First-principles data

CsSr2Nb3O10 [P4/mmm], Mo substituting for Nb (6-fold site), 1 in 6 by LDA (remark: doubtful: it includes the strain energy of another functional's geometry) → energy of substitution 2.4 eV
Sc3NiAu2 [P4/mmm], Cd_Au, substitution level 1/8 by PET-OMAD-S (machine-learned potential) → energy of substitution 1.0 eV
LiNbO3-type magnesium titanate [R3c], P_Mg, substitution level 1/8 by PBEsol → energy of substitution 5.4 eV
Ti5Sn3 [P6_3/mcm], Be_Sn, substitution level 1/12 by r²SCAN → energy of substitution 1.1 eV
beta-strontium cyanamide, Ge_N, substitution level 1/16 by PBEsol → energy of substitution 4.9 eV
Ag3Cu [P4/nmm], Au_Ag (site 3 of 3), substitution level 1/24 by PET-OMat-S (machine-learned potential) → energy of substitution -0.3 eV
CaScPt2Ga2 [P-3m1], Mg_Sc, substitution level 1/6 by r2SCAN+SOC (remark: doubtful: it includes the strain energy of another functional's geometry) → energy of substitution 1.2 eV
In3AlAs2Sb2 [P3m1], Ge substituting for Sb (site 2 of 2), 1 in 8 by PBEsol → energy of substitution 0.3 eV
H6 K3 Re1 [Fm-3m], Rb substitutional on K (6-fold site), 1/12 substitution by BLYP (remark: doubtful: it includes the strain energy of another functional's geometry) → energy of substitution 0.3 eV
CsMg2Cd2As3 [Pmmm], Ag_Cd, substitution level 1/8 by HSE06 (remark: doubtful: it includes the strain energy of another functional's geometry) → energy of substitution 1.1 eV
Ba2SrAu [P4/mmm], Cs substituting for Ba, 1 in 16 by r2SCAN-L (remark: doubtful: it includes the strain energy of another functional's geometry) → energy of substitution 0.7 eV
AuGaS2 [R-3m], N_S, substitution level 1/14 by MACE-MPA-0 (machine-learned potential) → energy of substitution 1.8 eV
rhombohedral antimony(III) telluride [R-3m], Y_Sb, substitution level 1/14 by MS-B86bl (remark: doubtful: it includes the strain energy of another functional's geometry) → energy of substitution -3.2 eV
Na2Al2SSe3 [C2], Sn_Al, substitution level 1/8 by r²SCAN → energy of substitution 2.6 eV
SnGe11 [P-4m2], B substituting for Ge (site 1 of 6), 1 in 44 by r²SCAN → energy of substitution 1.0 eV
TaSn4S6Se4 [P3m1], Sb substituting for Sn (site 2 of 4), 1 in 12 by HSE06+D3(BJ) → energy of substitution 1.4 eV
CaNi2Cu4 [I4/mmm], Fe substituting for Ni, 1 in 8 by PBEsol → energy of substitution 0.4 eV
Cu3AsS4 [P-43m], Si_As, substitution level 1/4 by PBEsol → energy of substitution -1.8 eV
B2 IrAl [Pm-3m], Zr substituting for Ir, 1 in 16 by r²SCAN → energy of substitution 3.3 eV
Sc8P3S4O [R-3m], C_P, substitution level 1/6 by PBEsol → energy of substitution 1.4 eV
RbInAs [C2/m], Pb_In, substitution level 1/12 by r2SCAN+SOC (remark: doubtful: it includes the strain energy of another functional's geometry) → energy of substitution 1.0 eV
KLiS [P63/mmc], Cl substituting for S, 1 in 8 by PET-OMat-S+D3(BJ) (machine-learned potential) → energy of substitution 0.1 eV
MgPb4S2Se3 [Cm], Bi_Pb (site 4 of 4), substitution level 1/12 by PBEsol → energy of substitution 0.9 eV
Ca3Ni2Ga3 [P21/m], Hf substituting for Ca (9-fold site), 1 in 12 by r²SCAN → energy of substitution 0.2 eV
B4PAsSb2 [Pmm2], N_As, substitution level 1/8 by r²SCAN → energy of substitution 2.1 eV
1T-niobium disulfide, O_S, substitution level 1/18 by LDA (remark: doubtful: it includes the strain energy of another functional's geometry) → energy of substitution -2.1 eV
AgTe3I [Pmna], As_Te (3-fold site), substitution level 1/24 by rVV10 (remark: doubtful: it includes the strain energy of another functional's geometry) → energy of substitution 0.6 eV
Be2ZnSe3 [Cc], As_Se (site 1 of 3), substitution level 1/18 by PBEsol → energy of substitution 2.3 eV
TiPt4Se5Te5 [P3m1], Br substituting for Te (site 2 of 5), 1 in 15 by r²SCAN (remark: doubtful: it includes the strain energy of another functional's geometry) → energy of substitution 0.3 eV
ScAuAl [P-62c], Zn_Au (next to 6 Al and 3 Sc), substitution level 1/12 by r²SCAN → energy of substitution 1.1 eV
In3Te4 [R-3m], Sn_In (site 1 of 2), substitution level 1/12 by vdW-DF-C09 (remark: doubtful: it includes the strain energy of another functional's geometry) → energy of substitution 0.1 eV
Ag2GeSTe2 [Cm], Zn_Ag, substitution level 1/12 by r2SCAN+D3(BJ)-ATM (remark: doubtful: it includes the strain energy of another functional's geometry) → energy of substitution -0.8 eV